Simulation summary

With r2SCAN meta-GGA, we obtain for the (110) surface of Cu2O8Sr5 [#139] (terminated by half a plane of Sr, with 4 O beneath, from the bulk band edges) (remark: The ionisation energy lies outside the usual range, so it may be wrong) an electron affinity of 0.49 eV. With r²SCAN+rVV10, we obtain for the (0001) surface of DyTe2Tl [#166] (terminated by half a plane of Tl, with Te beneath, from the bulk band edges) (remark: 4f levels left out) an electron affinity of 2.60 eV. With r²SCAN+U, we obtain for Bi3FeO7 [P21] a formation energy of -1.30 eV/atom. Calculations on an yttrium interstitial (Y_i) in O4VY [#141] with r²SCAN with HSE06 band edges (remark: further charges may be stable) yield a unpaired electrons (charge +3) of 0.00 and a unpaired electrons (charge +2) of 1. With r²SCAN with HSE06 band edges, we obtain for a missing oxygen atom (VO) in BaGe4O9 [#150] (6g (0.25, 0.51, 0.33), in the defect's most favourable growth limit) (remark: further charges may be stable; The perfect crystal gains by a distortion that a defect or a carrier set off in another calculation, so it is probably unstable at 0 K, and these numbers are for the undistorted form) a formation energy with Fermi level in mid gap of 0.53 eV. With r²SCAN+rVV10, we obtain for F2NpO6P2 [#12] a calculated layer band gap of 1.60 eV, a calculated layer least direct gap within one spin of 1.76 eV and a calculated layer band gap with spin-orbit coupling of 1.49 eV. With r²SCAN with HSE06 band edges, we obtain for O vacancy in BaSi6ON8 [Imm2] (remark: further charges may be stable) an emission width at 300 K (hole capture at charge -1) of 0.67 eV. Calculations on the (0001) surface of MoS8W3 [#187] (S-terminated, with W, S, S and Mo beneath, from the bulk band edges) with HSE06 hybrid DFT yield an electron affinity of 4.19 eV. With r2SCAN meta-GGA, we obtain for the (100) surface of FePS [#14] (S-terminated, with Fe beneath) a tensile surface stress averaged over directions of -0.3 N/m. Calculations on the (010) surface of orthorhombic CsCaI3 [Pnma] (ending in CsI over I and, on the other side, ending in I over Ca) with r²SCAN+rVV10 yield a mean surface energy of 0.24 J/m² and a mean tensile surface stress averaged over directions of 0.3 N/m. With r2SCAN meta-GGA, we obtain for the (010) surface of MgNb2S4 [#58] (terminated by half a plane of Mg, with 2 S beneath, from the bulk band edges) an ionization energy of 2.38 eV. With r2SCAN meta-GGA, we obtain for the (100) surface of Ba2O10P2U [#12] (O-terminated, with Ba beneath) an outer atoms move out from slab middle (O) of -0.14 Å. With HSE06 hybrid DFT, we obtain for the (011) surface of AgGaSeTe [#24] (Ag-terminated, with Te beneath, from the bulk band edges) an ionization energy of 5.52 eV. With r²SCAN with HSE06 band edges, we obtain for hydrogen at an interstitial site (H_i) in BaF4Zn [#36] (in the growth limit that most favours this defect) a formation energy with Fermi level at valence band top (charge +1) of -2.83 eV and a formation energy with Fermi level at valence band top (charge -1) of 6.84 eV. Calculations on a missing oxygen atom (VO) in Al2CaO6Si [#9] (lattice site 4a (0.37 0.22 0.08), growth environment most favourable for its incorporation) with r²SCAN with HSE06 band edges (remark: further charges may be stable) yield a formation energy with Fermi level at valence band top (charge +2) of -5.99 eV, a formation energy with Fermi level at valence band top (charge +1) of -2.13 eV and a formation energy with Fermi level at valence band top (charge 0) of 1.90 eV. With HSE06 hybrid DFT, we obtain for gallium hopping between interstitial positions in O3SrTi (tetragonal, q = +3) (remark: this method missed its lab check) a migration barrier (in all three dimensions) of 0.40 eV.